First-principles data

| Compound | Space group | System | Theory | Remark | Result |
|---|---|---|---|---|---|
| AlRu | Pm-3m | free-standing (110) nanofilm (thickness 1.9 nm), 9-atomic-layer slab, ordered O adsorption on the top side at a coverage of 7.9 × 10¹⁴ atoms/cm², conduction along [001] at 300 K | RPBE on rescaled r2SCAN geometries | not checked against measurements; functionals differ widely on its moments | ballistic conductance per width (Fermi level shifted by -0.2 eV) 28.8 G₀/nm; ballistic conductance per width (Fermi level shifted by -0.1 eV) 27.4 G₀/nm; ballistic conductance per width (Fermi level shifted by +0.1 eV) 27.1 G₀/nm; ballistic conductance per width (Fermi level shifted by +0.2 eV) 23.8 G₀/nm |
| Ir | Fm-3m | free-standing (110) nanofilm (thickness 1.09 nm), conduction along [001] at 300 K, 8 atomic planes thick | PBEsol on rescaled r2SCAN geometries | not checked against measurements; a lower magnetic state may have been missed; functionals differ widely on its moments | ballistic conductance per width 19.6 G₀/nm; ballistic conductance per cross-sectional area 1.40 ×10¹⁵ S/m²; ratio to the bulk's ballistic conductance per area 0.682; ratio to the bulk's conductivity (at the same constant relaxation time) 0.375 |
| Os | P63/mmc | free-standing 4.1 nm thick (0001) film, 19 atomic layers, 300 K, current along [1-100] | RPBE on rescaled r2SCAN geometries | not checked against measurements; a lower magnetic state may have been missed | ballistic conductance per width (Fermi level shifted by -0.2 eV) 61.9 G₀/nm; ballistic conductance per width (Fermi level shifted by -0.1 eV) 62.2 G₀/nm; ballistic conductance per width (Fermi level shifted by +0.1 eV) 63.7 G₀/nm; ballistic conductance per width (Fermi level shifted by +0.2 eV) 65.2 G₀/nm |
| Al2Cu | I4/mcm | free-standing (101) nanofilm (thickness 1.87 nm), 30 atomic layers thick, terminated on each side by Al 0.34 Å above the next Cu plane before relaxation, current in the [1-1-1] direction at 300 K | RPBE on rescaled r2SCAN geometries | not checked against measurements | ballistic conductance per width 15.1 G₀/nm; ballistic conductance per cross-sectional area 0.614 ×10¹⁵ S/m²; ratio to the bulk's ballistic conductance per area 0.632; ratio to the bulk's conductivity (at the same constant relaxation time) 0.398 |
| AlTi | P4/mmm | free-standing (111) nanofilm (thickness 0.46 nm), 2 atomic layers thick, transport along [1-10] at 300 K, indices refer to the four-atom unit cell | r2SCAN | not checked against measurements; a lower magnetic state may have been missed; magnetic here, unlike the bulk, perhaps spuriously | ballistic conductance per width (Fermi level shifted by -0.2 eV) 2.94 G₀/nm; ballistic conductance per width (Fermi level shifted by -0.1 eV) 3.87 G₀/nm; ballistic conductance per width (Fermi level shifted by +0.1 eV) 4.69 G₀/nm; ballistic conductance per width (Fermi level shifted by +0.2 eV) 4.60 G₀/nm |
| Pt | Fm-3m | free-standing (111) nanofilm (thickness 4.98 nm), conduction along [10-1] at 300 K, 22 atomic planes thick | RPBE on rescaled PBEsol geometries | not checked against measurements | ballistic conductance per width 115 G₀/nm; ballistic conductance per cross-sectional area 1.76 ×10¹⁵ S/m²; ratio to the bulk's ballistic conductance per area 0.874; ratio to the bulk's conductivity (at the same constant relaxation time) 0.724 |
| PtSi | Pnma | free-standing (010) nanofilm (thickness 0.72 nm), conduction along [100] at 300 K, 4 atomic planes thick | r2SCAN | not checked against measurements | ballistic conductance per width 4.69 G₀/nm; ballistic conductance per cross-sectional area 0.503 ×10¹⁵ S/m²; ratio to the bulk's ballistic conductance per area 1.10; ratio to the bulk's conductivity (at the same constant relaxation time) 0.640 |
| ZrN | Fm-3m | free-standing 0.69 nm thick (100) film, 3 atomic layers, 300 K, current along [001] | RPBE on rescaled r2SCAN geometries | not checked against measurements | ballistic conductance per width (Fermi level shifted by -0.2 eV) 7.15 G₀/nm; ballistic conductance per width (Fermi level shifted by -0.1 eV) 7.74 G₀/nm; ballistic conductance per width (Fermi level shifted by +0.1 eV) 8.01 G₀/nm; ballistic conductance per width (Fermi level shifted by +0.2 eV) 8.33 G₀/nm |
| Mo | Im-3m | free-standing (111) nanofilm (thickness 0.73 nm), 8-atomic-layer slab, ordered H adsorption on the top side at a coverage of 5.8 × 10¹⁴ atoms/cm², conduction along [1-21] at 300 K | RPBE on rescaled r2SCAN geometries | not checked against measurements | ballistic conductance per width (Fermi level shifted by -0.2 eV) 5.91 G₀/nm; ballistic conductance per width (Fermi level shifted by -0.1 eV) 5.64 G₀/nm; ballistic conductance per width (Fermi level shifted by +0.1 eV) 5.17 G₀/nm; ballistic conductance per width (Fermi level shifted by +0.2 eV) 4.25 G₀/nm |
| AlNi | Pm-3m | free-standing (100) nanofilm (thickness 1.29 nm), 9 atomic planes, both outermost planes Al, [010] transport at 300 K | PBEsol on rescaled r2SCAN geometries | not checked against measurements | ballistic conductance per width 15.9 G₀/nm; ballistic conductance per cross-sectional area 0.957 ×10¹⁵ S/m²; ratio to the bulk's ballistic conductance per area 0.962; ratio to the bulk's conductivity (at the same constant relaxation time) 0.942 |
| CoSi | P2_13 | free-standing (100) nanofilm (thickness 0.44 nm), 8 atomic layers, both surfaces Co/Si-terminated and cut 1.32 Å above the next Co/Si plane, T = 300 K, transport along the lower-conductivity in-plane <100> direction | RPBE on rescaled r2SCAN geometries | not checked against measurements; functionals differ widely on its moments | ballistic conductance per width (Fermi level shifted by -0.2 eV) 1.92 G₀/nm; ballistic conductance per width (Fermi level shifted by -0.1 eV) 2.42 G₀/nm; ballistic conductance per width (Fermi level shifted by +0.1 eV) 2.72 G₀/nm; ballistic conductance per width (Fermi level shifted by +0.2 eV) 2.07 G₀/nm |
| RhSi | Pnma | free-standing (001) nanofilm (thickness 0.64 nm), 8 atomic layers thick, terminated on each side by Si 0.93 Å above the next Rh plane before relaxation, current in the [010] direction at 300 K | RPBE on rescaled r2SCAN geometries | not checked against measurements | ballistic conductance per width (Fermi level shifted by -0.2 eV) 6.17 G₀/nm; ballistic conductance per width (Fermi level shifted by -0.1 eV) 5.31 G₀/nm; ballistic conductance per width (Fermi level shifted by +0.1 eV) 4.32 G₀/nm; ballistic conductance per width (Fermi level shifted by +0.2 eV) 5.86 G₀/nm |
| TiSi2 | Fddd | free-standing (111) nanofilm (thickness 1.98 nm), a < b < c, 32 atomic layers thick, both surfaces Si-terminated, cut 0.28 Å above the next Si plane, T = 300 K, transport along [10-1] | RPBE on rescaled r2SCAN geometries | not checked against measurements; partly reconstructed from the ideal cut | ballistic conductance per width 10.9 G₀/nm; ballistic conductance per cross-sectional area 0.422 ×10¹⁵ S/m²; ratio to the bulk's ballistic conductance per area 0.733; ratio to the bulk's conductivity (at the same constant relaxation time) 0.451 |
| Ag | Fm-3m | free-standing (111) nanofilm (thickness 0.71 nm), conduction along [10-1] at 300 K, 3 atomic planes thick | PBEsol + non-self-consistent spin-orbit coupling on rescaled r2SCAN geometries | not checked against measurements | ballistic conductance per width 8.82 G₀/nm; ballistic conductance per cross-sectional area 0.974 ×10¹⁵ S/m²; ratio to the bulk's ballistic conductance per area 1.05; ratio to the bulk's conductivity (at the same constant relaxation time) 1.00 |
| Ru | P63/mmc | free-standing 0.68 nm thick (11-20) film, 5 atomic layers, 300 K, current along [1-100] | PBEsol + non-self-consistent spin-orbit coupling on rescaled r2SCAN geometries | not checked against measurements; functionals differ widely on its moments | ballistic conductance per width 6.68 G₀/nm; ballistic conductance per cross-sectional area 0.768 ×10¹⁵ S/m²; ratio to the bulk's ballistic conductance per area 0.545; ratio to the bulk's conductivity (at the same constant relaxation time) 0.193 |
| ScAl3 | Pm-3m | free-standing (111) nanofilm (thickness 4.95 nm), conduction along [10-1] at 300 K, 21 atomic planes thick | r2SCAN | not checked against measurements | ballistic conductance per width 26.1 G₀/nm; ballistic conductance per cross-sectional area 0.408 ×10¹⁵ S/m²; ratio to the bulk's ballistic conductance per area 0.715; ratio to the bulk's conductivity (at the same constant relaxation time) 0.521 |